Simulation summary

r2SCAN+rVV10 run on a single Na adatom on Al(111) (remark: this method missed its lab check on metal adatoms) finished: energy of adsorption from the free atom (negative for stable adsorption) = -1.576 eV
rev-vdW-DF2 run on clean rutile TiO2 (110) surface, ordered monolayer of the thiol C7H8S (R-SH → RS* + H*, R = benzyl, H* on a surface anion), molecular coverage 3.49 nm⁻², 2 per periodic cell (remark: this kind of calculation missed its lab check; sensitive to the slab's thickness; protons moved, so the layer isn't quite the equation's product) finished: adlayer thickness from the outermost atom of the uncoated surface to that of the adsorbates, disregarding hydrogen = 5.5 Å
DD-RSH-CAM run on gamma-InSe (R3m), Sn on Se's site, on the 3a site with 3 In neighbours at a mean 2.65 Å finished: (0/+2) thermodynamic transition level above the valence band edge = 0.32 eV, (0/+2) thermodynamic transition level below the conduction band edge = 1.13 eV
r2SCAN+rVV10 run on tetragonal P42/nmc ZrO2 with Zn and W substituting 6.25% and 6.25% of the cations, respectively, cell and ions relaxed to zero stress, single Zr28Zn2W2O64 SQS cell (remark: the tetragonal cell is distorted, and is tetragonal only on average) finished: density = 6.280 g/cc, effective IR-active phonon frequency = 199 cm^-1
r2SCAN ΔSCF run on amorphous In-Zn-O with In:Zn = 2:1, In atom (neighbours O at 2.08, 2.14, 2.20, 2.28 and 2.30 Å; H at 1.91 Å; nearest metal Zn at 2.99 Å; 1.91 Å from the defect) at interstitial H (charge -1; as H on metal; nearest metals In at 1.9 Å, In at 2.0 Å, Zn at 2.9 Å, In at 3.1 Å and In at 3.1 Å) (remark: not checked against measurements; a learned potential made the glass; usually not the lowest form at this charge; without the cell's charged background, about 0.2 eV higher per unit of positive charge) finished: ΔEB(In 3d) with respect to the pristine-film In average = -0.14 eV
HSE06 on r2SCAN geometries run on amorphous 5:1:6 indium-gallium-zinc oxide, In atom (bonded to 5 O; 3.41 Å from the defect) at interstitial H (charge -1; as H on metal; nearest metals Zn at 1.6 Å, Zn at 1.9 Å, In at 2.0 Å, Zn at 2.2 Å and In at 3.4 Å) (remark: such values missed their lab check, which had only other elements; a learned potential made the glass; usually not the lowest form at this charge) finished: ¹¹⁵In quadrupolar coupling constant C_Q = 181 MHz
rev-vdW-DF2 run on bare Mo(110), band of the symmetric Mo-C stretch of CH3 bonded to three Mo (mixed with the rock of CH3 bonded to three Mo; one mode per cell) at the reacting site after the step GaMe3 → GaMe2* + Me*, 1.1 nm² cell (remark: the product may have lower forms) finished: ⟨d⟩ of the stretching bonds = 2.356 Å
r2SCAN run on amorphous 2:3:1 indium-gallium-zinc oxide, O atom (bonded to 2 Ga and 1 Zn; 2.89 Å from the defect) at an O vacancy (charge 0; the missing O was bonded to 2 Ga and 1 Zn; nearest metals Ga at 1.6 Å, Ga at 1.7 Å, Zn at 2.7 Å, Ga at 3.4 Å and Zn at 3.5 Å) (remark: not checked against measurements; a learned potential made the glass; with the core hole its sign may differ) finished: initial-state chemical shift of the O 1s binding energy from its mean in the defect-free film = 0.49 eV, defect-induced initial-state shift in the O 1s binding energy of the same atom = -0.10 eV